Relaxed structures from a DFT study of the reaction O-Zr(NEtMe)3* + H2O → O-Zr(NEtMe)2(OH)* + HNEtMe (co-reactant's ligand exchange; following O-H* + Zr(NEtMe)4 → O-Zr(NEtMe)3* + HNEtMe; the grafted Zr is bonded to one O and two OH of the surface) on hydroxylated α-Al2O3(0001), with 15.3 bridging OH per nm²

They can include metastable forms, forms that only their symmetry keeps from distorting, and reference structures, such as a clean host or a free molecule. Many lattices were held, and may come from another functional. Learned potentials proposed many of the starting structures, and made any amorphous part.

A slab (49 Al, 6 C, 37 H, 2 N, 85 O and 1 Zr atoms), relaxed in r2SCAN+rVV10 with the first 35 atoms held:
180
Lattice="12.5758 0 0 -6.2879 10.891 0 0 0 25" pbc="T T F"
Al 0.001 0 6
Al 8.085 1.556 6
Al 3.594 3.112 6
Al -0.897 4.668 6
Al 7.187 6.224 6
Al 2.696 7.78 6
Al -1.796 9.335 6
O 11.002 0.59 6.137
O 1.299 1.069 6.137
O 3.871 1.453 6.137
O 6.511 2.146 6.137
O 9.383 2.625 6.137
O -0.621 3.009 6.137
O 2.019 3.702 6.137
O 4.892 4.181 6.137
O 7.464 4.565 6.137
O -2.472 5.258 6.137
O 0.401 5.737 6.137
O 2.972 6.121 6.137
O 5.612 6.814 6.137
O -4.091 7.293 6.137
O -1.519 7.677 6.137
O 1.121 8.369 6.137
O 3.994 8.848 6.137
O 6.565 9.233 6.137
O -3.37 9.925 6.137
O -0.498 10.404 6.137
O 2.074 10.788 6.137
Al 5.39 1.038 7.002
Al 0.899 2.594 7.002
Al 8.984 4.149 7.002
Al 4.492 5.705 7.002
Al 0.001 7.261 7.002
Al -4.49 8.817 7.002
Al 3.594 10.373 7.002
Al 2.694 0.517 7.279
Al 10.779 2.072 7.28
Al 6.291 3.63 7.277
Al 1.797 5.191 7.276
Al -2.694 6.744 7.278
Al 5.391 8.298 7.28
Al 0.899 9.854 7.279
O 4.272 0.071 8.282
O 6.785 0.559 8.276
O 9.599 0.931 8.278
O -0.215 1.622 8.283
O 2.294 2.115 8.28
O 5.105 2.487 8.28
O 7.872 3.175 8.279
O 10.385 3.666 8.279
O 0.614 4.042 8.277
O 3.38 4.734 8.271
O 5.893 5.224 8.273
O 8.705 5.596 8.276
O -1.116 6.292 8.275
O 1.398 6.785 8.275
O 4.212 7.155 8.273
O 6.974 7.845 8.278
O -3.094 8.341 8.275
O -0.286 8.715 8.276
O 2.479 9.402 8.279
O 4.991 9.892 8.278
O -4.777 10.268 8.28
Al 3.593 3.117 9.137
Al -0.899 4.669 9.144
Al 7.196 6.221 9.148
Al 8.087 1.549 9.152
Al 2.7 7.784 9.161
Al -1.8 9.337 9.152
Al 6.286 10.886 9.154
Al 5.382 1.039 9.611
Al 0.898 2.586 9.603
Al 8.987 4.143 9.609
Al 4.506 5.711 9.592
Al -0.008 7.276 9.601
Al -4.495 8.814 9.611
Al 3.588 10.362 9.615
O 0.207 5.63 10.44
O 2.98 6.346 10.426
O 8.357 0.12 10.462
O 11.184 0.471 10.468
O 1.101 0.962 10.476
O 3.847 1.683 10.471
O 6.695 2.033 10.463
O 9.203 2.516 10.47
O -0.603 3.221 10.483
O 2.203 3.617 10.453
O 4.707 4.074 10.455
O 7.471 4.784 10.454
O -2.277 5.131 10.464
O 5.811 6.695 10.452
O 8.309 7.181 10.46
O -1.526 7.907 10.452
O 1.301 8.255 10.465
O 3.797 8.733 10.468
O 6.558 9.444 10.465
O -3.196 9.817 10.469
O -0.693 10.304 10.461
Al 1.802 5.254 11.298
Al 2.676 0.519 11.407
Al 10.784 2.061 11.397
Al 6.3 3.627 11.382
Al -2.678 6.736 11.382
Al 5.377 8.268 11.401
Al 0.896 9.85 11.386
Al 8.063 1.572 11.723
Al 3.591 3.13 11.689
Al -0.894 4.675 11.712
Al 7.182 6.239 11.711
Al -1.83 9.368 11.718
Al 6.243 10.856 11.722
Al 2.644 7.77 11.764
O 4.22 7.291 12.525
O -0.287 8.888 12.549
O 4.038 0.005 12.619
O 6.935 0.442 12.606
O 9.6 1.103 12.568
O 2.35 2.099 12.576
O 5.107 2.646 12.551
O 7.658 3.095 12.624
H 1.079 3.384 12.601
O -1.983 3.541 12.625
O 0.699 4.285 12.621
O 3.229 4.67 12.608
O 6.04 5.107 12.571
H 3.984 5.295 12.563
O 8.722 5.756 12.561
O -1.291 6.204 12.586
O 1.597 6.598 12.629
H -0.544 6.828 12.625
O 6.769 7.746 12.625
O -2.936 8.215 12.606
O 2.258 9.313 12.635
O 5.112 9.739 12.591
H 3.029 9.908 12.645
O -4.776 10.451 12.573
H 4.782 0.63 12.662
O -0.467 1.453 12.673
H 8.401 3.723 12.659
H 7.52 8.365 12.655
H 0.374 1.904 12.805
H 7.328 0.152 13.434
H 6.374 4.85 13.435
H -2.543 7.935 13.438
H 9.771 1.345 13.479
H 2.471 2.126 13.541
H 5.282 2.84 13.472
H -1.588 3.261 13.457
H 8.873 6.018 13.471
H 4.307 7.304 13.484
H -0.139 9.13 13.464
H 5.41 9.457 13.46
H -4.581 10.652 13.49
Zr 1.788 5.443 14.328
H -2.183 5.055 14.783
O 1.917 3.471 14.941
H 4.654 4.57 14.852
H 3.684 8.965 14.905
H 0.722 8.095 14.969
H 5.578 6.054 15.146
H -1.024 7.799 15.054
N 3.45 6.199 15.378
C 4.699 5.47 15.474
N 0.23 6.131 15.504
C -0.055 7.546 15.519
H 5.214 8.309 15.544
H 2.253 3.347 15.835
C -2.137 5.368 15.829
C 4.176 8.559 15.796
H -2.58 6.367 15.906
H -0.328 4.319 16.334
C -0.686 5.355 16.319
C 3.42 7.327 16.299
H 9.825 4.694 16.434
H 4.896 5.15 16.512
H 2.379 7.608 16.488
H -0.075 7.948 16.547
H 4.203 9.346 16.558
H 3.835 7.019 17.274
H -0.66 5.716 17.364

A slab (49 Al, 6 C, 37 H, 2 N, 85 O and 1 Zr atoms), relaxed in r2SCAN+rVV10 with the first 35 atoms held:
180
Lattice="12.5758 0 0 -6.2879 10.891 0 0 0 25" pbc="T T F"
Al 0.001 0 6
Al 8.085 1.556 6
Al 3.594 3.112 6
Al -0.897 4.668 6
Al 7.187 6.224 6
Al 2.696 7.78 6
Al -1.796 9.335 6
O 11.002 0.59 6.137
O 1.299 1.069 6.137
O 3.871 1.453 6.137
O 6.511 2.146 6.137
O 9.383 2.625 6.137
O -0.621 3.009 6.137
O 2.019 3.702 6.137
O 4.892 4.181 6.137
O 7.464 4.565 6.137
O -2.472 5.258 6.137
O 0.401 5.737 6.137
O 2.972 6.121 6.137
O 5.612 6.814 6.137
O -4.091 7.293 6.137
O -1.519 7.677 6.137
O 1.121 8.369 6.137
O 3.994 8.848 6.137
O 6.565 9.233 6.137
O -3.37 9.925 6.137
O -0.498 10.404 6.137
O 2.074 10.789 6.137
Al 5.391 1.038 7.002
Al 0.899 2.594 7.002
Al 8.984 4.149 7.002
Al 4.492 5.705 7.002
Al 0.001 7.261 7.002
Al -4.491 8.817 7.002
Al 3.594 10.373 7.002
Al 2.695 0.517 7.279
Al 10.779 2.073 7.28
Al 6.291 3.63 7.277
Al 1.797 5.191 7.277
Al -2.694 6.743 7.277
Al 5.39 8.298 7.28
Al 0.9 9.854 7.279
O 4.272 0.072 8.28
O 6.786 0.56 8.276
O 9.601 0.931 8.278
O -0.214 1.622 8.283
O 2.294 2.116 8.282
O 5.106 2.487 8.28
O 7.873 3.175 8.279
O 10.386 3.666 8.279
O 0.615 4.042 8.279
O 3.378 4.732 8.273
O 5.891 5.223 8.274
O 8.704 5.596 8.275
O -1.116 6.292 8.273
O 1.397 6.785 8.274
O 4.211 7.155 8.273
O 6.974 7.844 8.277
O -3.095 8.341 8.272
O -0.286 8.715 8.274
O 2.48 9.403 8.279
O 4.991 9.892 8.277
O -4.777 10.269 8.279
Al 3.595 3.116 9.138
Al -0.899 4.672 9.144
Al 7.193 6.219 9.148
Al -1.8 9.336 9.149
Al 8.089 1.55 9.153
Al 2.699 7.784 9.163
Al 6.285 10.886 9.152
Al 5.387 1.04 9.608
Al 0.897 2.591 9.602
Al 8.986 4.143 9.609
Al 4.502 5.712 9.596
Al -0.006 7.276 9.602
Al -4.498 8.811 9.608
Al 3.589 10.361 9.615
O 0.206 5.63 10.44
O 2.976 6.342 10.427
O 5.81 6.695 10.45
O -1.528 7.906 10.448
O 8.36 0.122 10.462
O 11.187 0.471 10.468
O 1.103 0.963 10.475
O 3.851 1.685 10.466
O 6.697 2.034 10.463
O 9.206 2.516 10.47
O -0.603 3.223 10.485
O 2.197 3.611 10.474
O 4.704 4.075 10.46
O 7.468 4.783 10.455
O -2.279 5.133 10.462
O 8.308 7.181 10.459
O 1.304 8.258 10.459
O 3.798 8.732 10.469
O 6.556 9.443 10.461
O -3.192 9.814 10.46
O -0.693 10.306 10.459
Al 1.797 5.261 11.317
Al 2.682 0.512 11.377
Al 10.789 2.063 11.396
Al 6.3 3.626 11.385
Al -2.68 6.737 11.381
Al 5.375 8.265 11.406
Al 0.898 9.852 11.384
Al 8.07 1.573 11.725
Al 3.589 3.136 11.691
Al -0.898 4.681 11.711
Al 7.18 6.236 11.711
Al -1.826 9.365 11.716
Al 6.243 10.85 11.721
Al 2.646 7.774 11.767
O 4.218 7.302 12.525
O -0.283 8.89 12.535
O 4.039 0.011 12.611
O 6.935 0.448 12.601
H 4.796 0.623 12.644
O 9.614 1.107 12.569
O 2.366 2.079 12.595
O 5.103 2.645 12.555
O 7.658 3.095 12.623
O -1.99 3.545 12.619
O 0.685 4.316 12.637
O 3.216 4.661 12.633
O 6.031 5.109 12.567
H 3.977 5.279 12.588
O 8.72 5.758 12.561
O -1.295 6.209 12.585
O 1.591 6.612 12.628
H -0.54 6.825 12.628
O 6.772 7.746 12.621
O -2.934 8.219 12.609
H 7.529 8.357 12.642
O 2.257 9.32 12.632
O 5.118 9.744 12.596
H 3.032 9.91 12.647
O -4.766 10.447 12.551
O -0.433 1.472 12.664
H 0.435 1.896 12.683
H 1.062 3.421 12.675
H 8.395 3.729 12.66
H 7.306 0.153 13.438
H 6.329 4.875 13.45
H -2.535 7.928 13.435
H 9.782 1.332 13.485
H 2.674 1.891 13.49
H 5.296 2.842 13.472
H -1.617 3.284 13.465
H 8.871 6.015 13.473
H 4.288 7.215 13.487
H -0.115 9.067 13.46
H 5.409 9.439 13.46
H -4.549 10.558 13.477
Zr 1.781 5.502 14.367
H 4.579 4.451 14.821
H -2.097 5.267 14.894
H 0.942 8.326 14.9
H 3.972 8.984 14.929
H 1.077 2.909 15.003
H -0.821 8.183 15.132
O 1.659 3.656 15.155
H 5.644 5.803 15.263
N 3.541 6.207 15.306
C 4.675 5.318 15.482
N 0.324 6.422 15.524
C 0.163 7.856 15.517
H 5.452 8.148 15.465
H -2.462 6.766 15.765
C 4.457 8.489 15.778
C -2.064 5.751 15.874
C 3.596 7.317 16.251
C -0.627 5.763 16.405
H 2.582 7.683 16.441
H 4.731 4.936 16.514
H 0.252 8.28 16.533
H -0.293 4.732 16.556
H -2.725 5.216 16.564
H 4.592 9.232 16.571
H 3.974 6.955 17.222
H -0.615 6.248 17.397
